First-principles data

At the HSE06 on r2SCAN+rVV10 geometries level, an isolated HfO₂(100) slab of 3 cation layers cleaved from the bulk polar orthorhombic Pmn21 phase (Miller indices referred to a 3.4 × 5.1 × 3.8 Å cell, clean surface) (remark: not checked against measurements; it may have no barrier to the lower form; only metastable; the k-mesh can miss a band edge) shows an electron affinity (from the bulk band edge, mean of both faces) of 1.24 eV.
At the HSE06 on r2SCAN+rVV10 geometries level, an unsupported 8-cation-layer Hf₀.₅Zr₀.₅O₂ (1̄01) slab cleaved from the monoclinic P21/c phase (alternating Hf and Zr planes, -3% biaxial strain, clean surfaces) (remark: not checked against measurements; the k-mesh can miss a band edge) shows an electron affinity (from the bulk band edge, mean of both faces) of 2.24 eV.
According to r2SCAN+rVV10, a freestanding (101)-oriented ZrO₂ thin film 8 cation layers thick, cut from the ferroelectric orthorhombic Pca2_1 phase (c as polar axis, F⁻ bound to the positive polar surface and F on O sites of the negative one, areal density 1 per 37 Å² each) (remark: not checked against measurements; the k-mesh can miss a band edge) has an electron affinity (from the bulk band edge, polarization's positive face) of 2.51 eV and an electron affinity (from the bulk band edge, polarization's negative face) of 3.18 eV.
According to one-shot HSE06 on r2SCAN+rVV10 orbitals and geometries, a free-standing brookite TiO₂ nanosheet with (001) faces and 6 cation layers (indexed to lattice parameters 9.2, 5.4 and 5.1 Å, peroxo groups on both faces, from 2 added O per 50 Å² cell on each) (remark: not checked against measurements; one-shot gaps come out too wide in this compound; the k-mesh can miss a band edge) has an electron affinity (from the bulk band edge, face with the higher vacuum level) of 4.19 eV and an electron affinity (from the bulk band edge, face with the lower vacuum level) of 4.11 eV.
At the one-shot HSE06 on r2SCAN+rVV10 orbitals and geometries level, a free-standing α-PbO₂-type (Pbcn) SnO₂(001) slab with 5 cation layers (Miller indices referred to a 4.7 × 5.7 × 5.2 Å cell, clean surface) (remark: not checked against measurements; a one-shot gap may be too wide; the k-mesh can miss a band edge) shows an electron affinity (from the bulk band edge, mean of both faces) of 5.92 eV.